Within r2SCAN+rVV10, LiSrSb (Pnma) (at 300 kelvin) is found to have a 50% quantile of the κ$_L$-weighted phonon frequency distribution of 59 1/cm and a 90% quantile of the κ$_L$-weighted phonon frequency distribution of 94 1/cm.